compound	method	remark	result
film of cubic YN (100) on t-ZrO₂ (100), coincidence cell 2	r2SCAN+rVV10	-	ideal work of separation (W_sep) 2.42 J m⁻²; minimum interfacial distance 2.27 Å; interface dipole (ID) -0.505 eV
film of PuBr3-type DyCl₃ (010) on monoclinic Bi₂In₄S₉ (100)	r2SCAN+rVV10	-	ideal work of separation (W_sep) 0.165 J m⁻²; minimum interfacial distance 3.51 Å; interface dipole (ID) -0.359 eV
Fddd SrN6(001) on F-43m LiAlSi(100), fit 2	r2SCAN+rVV10	-	ideal work of separation (W_sep) 0.952 J m⁻²; minimum interfacial distance 1.81 Å; interface dipole (ID) 0.169 eV
film of rhombohedral RbYS₂ (10-14) on hexagonal MoSe₂ (0001)	r2SCAN+rVV10	-	ideal work of separation (W_sep) 0.329 J m⁻²; minimum interfacial distance 3.49 Å; interface dipole (ID) -0.383 eV
film of rhombohedral Ba₂PCl (10-14) on cubic PbSe (110)	r2SCAN+rVV10	-	ideal work of separation (W_sep) 0.703 J m⁻²; minimum interfacial distance 2.58 Å; interface dipole (ID) -1.35 eV
film of hexagonal InN (11-20) on orthorhombic InGaN₂ (100) [wurtzite (11-20)]	r2SCAN+rVV10	-	ideal work of separation (W_sep) 3.76 J m⁻²; minimum interfacial distance 1.95 Å; interface dipole (ID) -0.862 eV
film of tetragonal Pt₃Ge (112) on cubic CoSi (110)	r2SCAN+rVV10	-	ideal work of separation (W_sep) 3.59 J m⁻²; minimum interfacial distance 2.30 Å; CPD 0.0773 eV
I4/mcm CuAl2(110) on P6/mmm YB2(10-11)	r2SCAN+rVV10	-	ideal work of separation (W_sep) 2.41 J m⁻²; minimum interfacial distance 2.18 Å; CPD 1.19 eV
film of scheelite-type SrZnF₄ (001) on cubic GaAs (100)	r2SCAN+rVV10	-	ideal work of separation (W_sep) 0.805 J m⁻²; minimum interfacial distance 2.09 Å; interface dipole (ID) -1.84 eV
Pm-3m ThRh3(110) on P63/mmc Ru(0001), fit 2	r2SCAN+rVV10	-	ideal work of separation (W_sep) 4.51 J m⁻²; minimum interfacial distance 2.48 Å; CPD -0.889 eV
film of cubic Ir (111) on cubic Ge (111)	r2SCAN+rVV10	this method failed a lab check: work of separation	ideal work of separation (W_sep) 2.89 J m⁻²
film of monoclinic MgV₂O₆ (001) on rhombohedral BaGeF₆ (01-12)	r2SCAN+rVV10	-	ideal work of separation (W_sep) 0.765 J m⁻²; minimum interfacial distance 1.86 Å; interface dipole (ID) -0.124 eV
film of tetragonal FePd (100) on monoclinic LaTaO₄ (001)	r2SCAN+rVV10	this method failed a lab check: work of separation	ideal work of separation (W_sep) 1.25 J m⁻²
P4/mmm CoPt(001) on Pnma LaFeO3(100)	r2SCAN+rVV10	this method failed a lab check: work of separation	ideal work of separation (W_sep) 1.92 J m⁻²
film of rhombohedral LiCoO₂ (10-14) on cubic CaTe (100)	r2SCAN+rVV10	-	ideal work of separation (W_sep) 0.647 J m⁻²; minimum interfacial distance 2.36 Å; interface dipole (ID) -0.0773 eV
film of cubic NiAl (110) on orthorhombic NiSi (001)	r2SCAN+rVV10	-	ideal work of separation (W_sep) 3.01 J m⁻²; minimum interfacial distance 2.27 Å; CPD 0.254 eV
film of cubic YN (100) on hexagonal MoSe₂ (0001)	r2SCAN+rVV10	-	ideal work of separation (W_sep) 0.562 J m⁻²; minimum interfacial distance 3.18 Å; interface dipole (ID) -1.01 eV
film of tetragonal CuInS₂ (101) on orthorhombic RuAs₂ (010), coincidence cell 2	r2SCAN+rVV10	-	ideal work of separation (W_sep) 0.903 J m⁻²; minimum interfacial distance 2.25 Å; interface dipole (ID) 0.265 eV
film of zircon-type CaCrO₄ (100) on monoclinic HgCdO₂ (100)	r2SCAN+rVV10	-	ideal work of separation (W_sep) 0.885 J m⁻²; minimum interfacial distance 2.41 Å; interface dipole (ID) 0.530 eV
film of tetragonal CuGaS₂ (110) on cubic ZnS (110)	r2SCAN+rVV10	-	ideal work of separation (W_sep) 1.31 J m⁻²; minimum interfacial distance 2.28 Å; interface dipole (ID) 0.164 eV
Fm-3m Th(100) on P21/m Bi2In4S9(100)	r2SCAN+rVV10	this method failed a lab check: work of separation	ideal work of separation (W_sep) 2.74 J m⁻²
film of monoclinic Ga₂Se₃ (010) on tetragonal AlInP₂ (100) [zincblende (110)]	r2SCAN+rVV10	-	ideal work of separation (W_sep) 1.40 J m⁻²; minimum interfacial distance 2.32 Å; interface dipole (ID) -0.520 eV
film of orthorhombic TlF₃ (010) on hexagonal MoTe₂ (0001)	r2SCAN+rVV10	-	ideal work of separation (W_sep) 0.565 J m⁻²; minimum interfacial distance 2.98 Å; interface dipole (ID) 2.75 eV
two-layer Ti₂PTe₂ slab	r2SCAN+rVV10	this method failed a lab check: work of separation	work of adhesion (W_ad) 0.361 J m⁻²